First-principles data

1. monoclinic AlSbP₂F₂ in P2/m: PBEsol mean distance from the F site to its 4 nearest neighbours 2.309 Å